DFT results

gaseous Pt(CO)3(SMe2)⁺, doublet, cation of: tricarbonyl(dimethyl sulfide)platinum / ωB97X-D3(BJ) / zero-point vibrational energy 2.764 eV
gaseous Mn(NH2)(CO)3⁺, sextet, cation of: amidotricarbonylmanganese / ωB97X-D3(BJ) (remark: a ground state's spin is unsure) / zero-point vibrational energy 1.224 eV